Calculated properties

We ran r²SCAN+rVV10 on Sn4SbAsSe2 (P2/m) and found that its volume is 26.1 Å³ per atom.